DFT results

Crystal; Case; Functional; Remark; Log10 of the uptake rate on Ru(0001) over that on SiOCH (150 °C); Log10 of the uptake rate on Ru(0001) over that on SiOCH (250 °C); Log10 of the uptake rate on Ru(0001) over that on SiOCH (350 °C)
bare Ru(0001) versus methylated amorphous SiO2 (a model of SiOCH), with 2.8 Si-CH3 and 1.4 OH per nm²; "initial uptake of tricarbonyl(trimethylenemethane)ruthenium after the inhibitor (dimethylamino)trimethylsilane (100 Pa; a full layer wherever it stays), P_prec = 10 Pa"; transition-state theory on rev-vdW-DF2//r2SCAN+rVV10 (no better than guessing on published processes); "this method missed its lab check on sticking probabilities; first steps on ideal surfaces, not a film's selectivity; one patch of a glass that a learned potential made; the slab may have a lower form; this approach missed its lab check on selectivity; uptake on Ru(0001) is rough; uptake on SiOCH may be too low"; 3.6; 2.7; 2.1